First-principles data

## Rb$_{2}$Pu$_{3}$RuO$_{12}$ in P2
r2SCAN results
effective mass of electrons: 6.60 m_0

## YSn$_{5}$ in Pmmn
r2SCAN results
interband imaginary permittivity ε″ at 0.5 eV: 123
interband imaginary permittivity ε″ at 0.75 eV: 80
interband imaginary permittivity ε″ at 1 eV: 73
interband imaginary permittivity ε″ at 1.25 eV: 67
interband imaginary permittivity ε″ at 1.5 eV: 55
interband imaginary permittivity ε″ at 2 eV: 37

## BaSrZn3 in Cmcm
r2SCAN+rVV10 results
interband imaginary permittivity ε″ at 0.5 eV: 77
interband imaginary permittivity ε″ at 0.75 eV: 44
interband imaginary permittivity ε″ at 1 eV: 30
interband imaginary permittivity ε″ at 1.25 eV: 25
interband imaginary permittivity ε″ at 1.5 eV: 18
interband imaginary permittivity ε″ at 2 eV: 8.1

## Ti$_{2}$Au$_{6}$In in C2/m
r2SCAN results
average QTAIM atomic volume of Ti: 10.2 Å³
average QTAIM atomic volume of Au: 20.4 Å³
average QTAIM atomic volume of In: 15.1 Å³

## NiAgZn$_{2}$ in R-3m
r2SCAN results
CIELAB lightness: 78
redness (a*): 5
b*: -4
CIE 1976 a,b chroma: 7

## Pt$_{4}$AlSi$_{3}$ in Pm
r2SCAN results
CIELAB lightness: 72
redness (a*): 1
b*: -3
CIE 1976 a,b chroma: 3

## AgIrF$_{5}$ in C2/c
r2SCAN results
average on-site plus induced spin moment μ$_{s}$ per Ir: 1 Bohr magnetons

## Ba$_{4}$Cu$_{3}$O$_{6}$Se in Im-3m
r2SCAN results
shortest Cu–O bond length: 1.96 angstrom
shortest Ba–O bond length: 2.77 angstrom
shortest Ba–Se bond length: 3.40 angstrom

## Rb$_{2}$AgRhCl$_{6}$ in Fm-3m
r2SCAN+rVV10 results
calculated minimum direct band gap: 1.03 eV

## YRhAl$_{11}$ in C2/m
r2SCAN results
CIELAB lightness: 88
redness (a*): 1
b*: 1
CIE 1976 a,b chroma: 2

## Mg$_{6}$PtAg in R-3m
r2SCAN results
plasma energy: 6.92 eV
rms electron group velocity at E$_{F}$: 10.9 ×10⁵ m/s
ρ$_{0}$ × λ: 11.4 ×10⁻¹⁶ Ω m²
min. plasma freq.: 6.70 eV
largest principal plasma frequency: 7.03 eV
resistivity–mean free path product along the best axis: 11.0 ×10⁻¹⁶ Ω m²

## Hf$_{2}$Pd$_{9}$Cu in P4/mmm
r2SCAN results
N(E$_{F}$) including spin-orbit coupling: 0.50 per eV per atom